Compound; Space group; Theory; Volume [Å³ per atom]
Ta₂VRu₅; Pbam, #55; DFT-r2SCAN; 15